DFT results

Ce$_{2}$O$_{2}$Se (cerium oxyselenide) in No. 164 by DFT-r2SCAN -> mean electron mass 5.40 m_e
KLiHg2Cl6 in R-3 by r2SCAN+rVV10 -> mean electron mass 0.65 m_e